Calculated properties

Compound	Space group	Case	Method	Result	experiment
VNbS4	P-6m2	-	PBE+D3(BJ)	a-axis length 3.228 Å; lattice constant c 11.71 Å	-
rhombohedral Ga₂ScInO₆	R3	-	DFT (PBEsol)	a-axis length 5.186 Å; lattice constant c 14.02 Å	-
monoclinic ordered MgGe₀.₅Si₀.₅N₂	Pc	In_Ge center, 1 out of 4	DFT (PBEsol)	a-axis length 5.134 Å; unit cell dimension b 5.461 Å; lattice constant c 8.326 Å; doped-site bond distance d_avg, averaged over the 4 nearest neighbours 2.101 Å; atomic volume change ΔΩ/Ω0 2.759 %	-
trigonal AuInTe₂	P3m1	Zr_In center, 1 out of 9	DFT (PBEsol)	a-axis length 4.549 Å; lattice constant c 7.312 Å; doped-site bond distance d_avg, averaged over the 4 nearest neighbours 2.786 Å; atomic volume change ΔΩ/Ω0 -0.244 %	-
tetragonal ordered AcOBr₀.₅Cl₀.₅	P4mm	S_Cl center, 1 out of 4	r2SCAN meta-GGA	a-axis length 4.272 Å; lattice constant c 7.476 Å; doped-site bond distance d_avg, averaged over the 18 nearest neighbours 3.638 Å; atomic volume change ΔΩ/Ω0 0.691 %	-
1T-FeI₂	-	-	rVV10	a-axis length 4.046 Å; lattice constant c 6.708 Å; mass density 5.408 g/cm³; average distance from each atom to its closest neighbor 2.851 Å; mean interlayer distance 6.708 Å	a = 4.04, c = 6.75 Å (CdI2 type), density 5.3 g/cm³ (hexagonal, 298 K)
hexagonal IrCu	P6̄m2	-	DFT (PBEsol)	a-axis length 2.655 Å; lattice constant c 4.275 Å; mass density 16.28 g/cm³; average distance from each atom to its closest neighbor 2.630 Å; shortest interatomic distance 2.630 Å	-
trigonal Ga₃Al₃As₂PSb₃	P31m	-	DFT (PBE)	a-axis length 7.239 Å; lattice constant c 6.906 Å; mass density 4.430 g/cm³; average distance from each atom to its closest neighbor 2.502 Å; shortest interatomic distance 2.408 Å	-
TiSn2S3Se3	P3m1	-	PBE+D3(BJ)	a-axis length 3.660 Å; lattice constant c 17.58 Å	-
cubic MgCu₂	Fd3̄m	-	DFT (PBE)	a-axis length 7.058 Å	a = 7.048 Å (C15)
cubic ordered Sn₀.₂₅Si₀.₇₅C	P4̄3m	-	r2SCAN meta-GGA	a-axis length 4.526 Å	-
Al6PAs3Sb2	P1	Te substituting for As (site 3 of 3), 1 in 9	DFT (PBE)	a-axis length 4.165 Å; unit cell dimension b 8.338 Å; lattice constant c 9.255 Å; doped-site bond distance d_avg, averaged over the 4 nearest neighbours 2.758 Å; atomic volume change ΔΩ/Ω0 1.345 %	-
rhombohedral CdSiO₃	R32	Li_Cd center, 1 out of 8	DFT (PBE)	a-axis length 5.242 Å; lattice constant c 13.05 Å; doped-site bond distance d_avg, averaged over the 3 nearest neighbours 1.900 Å; atomic volume change ΔΩ/Ω0 -1.888 %	-
cubic Ta	Im3̄m	-	DFT (PBEsol)	a-axis length 3.279 Å	a = 3.3 Å (cubic)
rhombohedral LaYAl₂O₆	R32	Sr_Y center, 1 out of 4	DFT (PBE)	a-axis length 5.376 Å; lattice constant c 13.03 Å; doped-site bond distance d_avg, averaged over the 3 nearest neighbours 2.483 Å; atomic volume change ΔΩ/Ω0 0.747 %	-
monoclinic ordered Ga₀.₂₅Al₀.₇₅P₀.₂₅Sb₀.₅As₀.₂₅	Pm	Sn_Sb center (next to 4 Al), 1 out of 8	r2SCAN meta-GGA	a-axis length 6.843 Å; unit cell dimension b 4.092 Å; lattice constant c 7.204 Å; doped-site bond distance d_avg, averaged over the 4 nearest neighbours 2.636 Å; atomic volume change ΔΩ/Ω0 0.030 %	-